Simulation summary

monoclinic In2BiSbTe4 (#10), neutral missing Sb atom (V_Sb), 32-atom supercell; r2SCAN+D3(BJ); calculated gap between filled and empty levels: 0.000 eV
In3N2As (P3m1); SOGGA; calculated gap between filled and empty levels: 0.000 eV
tetragonal Cs2NbSeCl5 (#107), Br at the Se position (Br_Se), substituted fraction x = 1/4; HSE06; calculated gap between filled and empty levels: 1.520 eV; net spin moment of the cell: 1 μB; largest spin moment on one atom: 0.784 μB
orthorhombic Ga3NAs2 (#25), neutral As-on-Ga antisite (As_Ga) (site 1 of 4), 24-atom supercell; PBE0 (remark: doubtful); calculated gap between filled and empty levels: 0.192 eV